In the lab, Sr2PdO3 (Immm) shows a density of 6.06 g/cm³ (X-ray density, X-ray powder diffraction). Calculations on Sr2PdO3 (Immm) with DFT (r2SCAN) yield a mass per unit volume of 6.05 g/cm^3, a ΔE vs. competing phases of -39 meV/atom and a cohesion energy of 4.98 eV per atom.
Calculations on Pd<sub>2</sub>CaSb (Pnma, No. 62) with DFT (r2SCAN) yield a mass per unit volume of 7.38 g/cm^3, a ΔE vs. competing phases of -2 meV/atom, a cohesion energy of 4.04 eV per atom and a density of states at the Fermi level of 0.30 per eV per atom.
With DFT (r2SCAN), we obtain for Zr<sub>12</sub>Ca<sub>7</sub>BaO<sub>32</sub> (Cm, No. 8) a mass per unit volume of 4.43 g/cm^3, a ΔE vs. competing phases of 72 meV/atom and a cohesion energy of 6.94 eV per atom.
Calculations on Zn<sub>2</sub>HgAuAs<sub>2</sub>Br<sub>2</sub> (Pmma, No. 51) with DFT (r2SCAN) yield a mass per unit volume of 6.26 g/cm^3, a ΔE vs. competing phases of 141 meV/atom, a cohesion energy of 2.23 eV per atom and a density of states at the Fermi level of 0.11 per eV per atom.